Calculated properties

With r2SCAN+rVV10, we obtain for a substrate-free HfO₂ film 6 cation layers thick, cut parallel to the (100) plane of the antipolar Pbca crystal (2 adsorbed HCl per face per 26 Å² surface unit cell, indices based on a 10.0 × 5.2 × 5.0 Å unit cell) (remark: not checked against measurements) a mean cation Bader charge in cation layer 1 (counted from the surface, mean of both faces) of 2.62 e, a mean cation Bader charge in cation layer 2 (counted from the surface, mean of both faces) of 2.66 e and a mean cation Bader charge in cation layer 3 (counted from the surface, mean of both faces) of 2.66 e.

Calculations on a substrate-free Hf₀.₅Zr₀.₅O₂ film 7 cation layers thick, cut parallel to the (101) plane of the monoclinic P21/c crystal (alternately stacked hafnium and zirconium planes, uncoated) with r2SCAN+rVV10 (remark: not checked against measurements) yield a mean cation Bader charge in cation layer 1 (counted from the surface, mean of both faces) of 2.56 e, a mean cation Bader charge in cation layer 2 (counted from the surface, mean of both faces) of 2.66 e, a mean cation Bader charge in cation layer 3 (counted from the surface, mean of both faces) of 2.66 e and a mean cation Bader charge in cation layer 4 (counted from the surface, mean of both faces) of 2.66 e.